Computed values

| compound | space group | case | functional | remark | result |
|---|---|---|---|---|---|
| K2NiF4-type Rb2CdCl4 | - | interstitial H (H_i) | r²SCAN+rVV10 with HSE06 band edges | - | transition level above valence band (+1/-1) 3.20 eV; transition level below conduction band (+1/-1) 1.39 eV |
| Sb2S3 | C2/m, No. 12 | vacancy on the Sb sublattice (V_Sb), site multiplicity 4, Wyckoff letter i, coordinates 0.13, 0, 0.49 | HSE06 | - | transition level above valence band (+1/-3) 0.80 eV; transition level below conduction band (+1/-3) 0.81 eV |
| 3C-SiC | F-43m, No. 216 | interstitial Al (Al_i) | r²SCAN with HSE06 band edges | further charges may be stable | transition level above valence band (+3/+2) 1.69 eV; transition level below conduction band (+3/+2) 0.54 eV |
| CsHoCdTe3 | Cmcm | Cs vacancy | DD-RSH-CAM | 4f levels left out | transition level above valence band (0/-1) 0.05 eV; transition level below conduction band (0/-1) 2.50 eV |